Calculated properties

rev-vdW-DF2 gives the reaction CH3CO* → CH3C* + O* on Al/Cu-terminated η2-CuAl(001) (axes b < c < a) a transition-state C–O bond length for the bond being broken of 2.29 Å, an abs(ν<sub>imag</sub>) at the TS, rigid slab of 218 1/cm, a net Bader charge on the adsorbate in the activated complex of -2.25 e and a ZPVE correction to the forward barrier height of -0.06 eV. rev-vdW-DF2 predicts that the decomposition of *CH<sub>3</sub>OH to *CH<sub>3</sub> and *OH on PF<sub>3</sub>-modified Ir(111) (PF<sub>3</sub> coverage 2.9 nm⁻²) (1.03 nm² cell) has a transition-state C–O bond length for the bond being broken of 2.08 Å, an abs(ν<sub>imag</sub>) at the TS, rigid slab of 547 1/cm, a net Bader charge on the adsorbate in the activated complex of -0.12 e and a ZPVE correction to the forward barrier height of -0.15 eV. rev-vdW-DF2 predicts that the reaction HCOOH* → HCO* + OH* on Mo(321) precovered with 9.0 CO per nm² (1.11 nm² cell) (remark: the layer has a lower arrangement that the search missed; the barrier may be too high, as the path starts above the reactants' lowest state; the layer rearranges into a higher form than its reference, and a lower one may exist; the search may have missed a lower arrangement of the layer) has a transition-state C–O bond length for the bond being broken of 1.75 Å, an abs(ν<sub>imag</sub>) at the TS, rigid slab of 265 1/cm, a net Bader charge on the adsorbate in the activated complex of -0.87 e and a ZPVE correction to the forward barrier height of -0.05 eV. rev-vdW-DF2 predicts that the reaction CO2* → CO* + O* on Si-terminated Mo3Si(110) precovered with 17.0 O per nm² (1.35 nm² cell) (remark: the layer has a lower arrangement that the search missed; the surface itself rearranges; counts from the reactant's rearranged layer; the top may be too high, as its layer is in a higher form than the reactant's; the search may have missed a lower arrangement of the layer; may include a further rebuilding of the surface) has a transition-state C–O bond length for the bond being broken of 1.78 Å, an abs(ν<sub>imag</sub>) at the TS, rigid slab of 279 1/cm, a net Bader charge on the adsorbate in the activated complex of -1.11 e and a ZPVE correction to the forward barrier height of -0.10 eV.